Calculated properties

SiSH2 (Cm) / rev-vdW-DF2 (remark: without LO-TO splitting) / highest-frequency Γ mode without LO–TO splitting 4262 cm⁻¹
CdAlSbSe (R3m), (0001) in-plane biaxial strain of -2.4% / r2SCAN+D3(BJ) / calculated bandgap 0.80 eV
BaAu3Si (I4mm) / TM / cell volume per atom 21.9 Å³/atom
ZrAgPdAl (I-4m2), same cell size and shape as ZrRhPdAl / hybrid DFT (HSE06) / calculated bandgap 0.00 eV
TiPtZnIn (F-43m), on the lattice of TiNiZnIn / optB88-vdW / Fermi-surface average of v_F 3.555 10⁵ m/s
CuBiHfS4 (Imma) / DFT (r2SCAN) / formation energy per atom -0.98 eV atom⁻¹
PNO2F6 (C2/m) / SevenNet-0+D3(BJ) (machine-learned potential) (remark: without LO-TO splitting) / highest-frequency Γ mode without LO–TO splitting 2414 cm⁻¹
defect chalcopyrite magnesium gallium selenide / DFT (PBEsol) / elastic stiffness c13 31.03 GPa / elastic stiffness c33 52.13 GPa / elastic stiffness c44 29.74 GPa / Voigt-Reuss-Hill Poisson ratio ν_VRH 0.272 / aggregate compressional wave velocity V_P 3.659 km/s / polycrystalline shear wave velocity 2.047 km/s
Zn3Se2Te (Imm2) / DFT (r2SCAN) / cell volume per atom 24.6 Å³/atom
AuAl (P2_13) / SevenNet-l3i5 (machine-learned potential) / formation energy per atom -0.38 eV atom⁻¹ [experiment: AuAl (phase not stated): formation enthalpy -77.4 kJ/mol (assumed ordered)]
InGa3P2As2 (Amm2) / hybrid DFT (HSE06) / cell volume per atom 23.0 Å³/atom
K4H2ClBr (P2/m), +1.5% biaxial strain in the (001) plane / PET-OMat-S (machine-learned potential) / lowest zone-center optical phonon frequency (negative if imaginary) 52.59 cm⁻¹
ScNb3Zr2 (P-62m) / DFT (r2SCAN) / density 6.776 g cm⁻³ / ⟨d_NN⟩ 3.046 Å / unit-cell edge length a 5.309 Å / lattice constant c 5.080 Å / mean distance between the niobium site and the 12 closest atoms 3.081 Å
TaTiN2 (P321), same cell size and shape as TaMoN2 / DFT (r2SCAN) / ab-plane electron-phonon resistivity at 300 K 49.95 μΩ-cm / ρ_c (phonon-limited, 300 K) 47.58 μΩ-cm / electron-phonon coupling strength λ 0.422 / electron MFP at 300 K 5.046 nm
ScAuS2 (P3m1) / RPA@r2SCAN / formation energy per atom -1.26 eV atom⁻¹
Pd5SnSe2 (I4/mmm), biaxially strained by +3% in the (001) plane, cell otherwise fixed / r2SCAN+D3(BJ)-ATM (remark: doubtful) / E_strain 12.10 meV/atom
CuHg2BS4 (I-4) / HSEsol / cell volume per atom 18.7 Å³/atom
InGa5P4As2 (P1) / DFT (PBEsol) / K_0 76 GPa
SiC3N4 (Pm) / DFT (PBEsol) / ε_∞ (isotropic average) 5.854 / mean long-wavelength refractive index 2.420
BaK2HfSe3S (P1) / DFT (r2SCAN) / cell volume per atom 33.3 Å³/atom
SrIr3Ga2 (P6/mmm) / hybrid DFT (HSE06) / cell volume per atom 17.7 Å³/atom
Rb2TeBr4 (I4/mmm), on the lattice of Rb2SeBr4 / GW (G0W0 from PBEsol) / calculated E_g^dir 3.872 eV
Ta2MoAlN2 (P4/nmm) / DFT (r2SCAN) / density of electronic states g(E) within roughly 0.4 eV on either side of the Fermi level 0.290 states/eV per atom
Mo3SnS6Se2 (P3m1) / rVV10 / cell volume per atom 20.3 Å³/atom
ScY2Ga2N5 (R3m), same cell size and shape as ScIn2Ga2N5 / hybrid DFT (HSE06) / calculated bandgap 2.79 eV
Hg3MgSe2Te2 (R3m) / PET-MAD-S 1.6 (machine-learned potential) / G_H 13.11 GPa / Young's modulus (Voigt–Reuss–Hill average) 35.62 GPa / elastic stiffness c11 63.89 GPa / elastic stiffness c12 32.91 GPa / elastic stiffness c13 28.15 GPa / elastic stiffness c33 70.64 GPa
ScPtCu (I4mm) / DFT (r2SCAN) / ab-plane ρ × λ 13.81 10⁻¹⁶ Ω m² / out-of-plane (c-axis) ρλ product 10.51 10⁻¹⁶ Ω m²
K2PtH4 (I4/mmm) / hybrid DFT (HSE06) / cell volume per atom 18.6 Å³/atom
MgAgCu2 (I-4m2) / DFT (LDA) / density of electronic states g(E) within roughly 0.2 eV on either side of the Fermi level 0.300 states/eV per atom / Fermi-surface average of v_F 11.36 10⁵ m/s
YIn2GaN4 (P-42m) / PET-OMat-S (machine-learned potential) / formation energy per atom -0.42 eV atom⁻¹
AgCuCdSiSe4 (I-4), +3.6% uniaxial strain along [110] / SevenNet-0 (machine-learned potential) (remark: without LO-TO splitting) / highest-frequency Γ mode without LO–TO splitting 356 cm⁻¹
BaHfBi2 (R-3m), (0001) in-plane biaxial strain of +2% / DFT (r2SCAN) / density of electronic states g(E) within roughly 0.2 eV on either side of the Fermi level 0.176 states/eV per atom / Fermi-surface average of v_F 5.185 10⁵ m/s / E_strain 5.836 meV/atom / ⟨σ_∥⟩ (tension positive) 1.371 GPa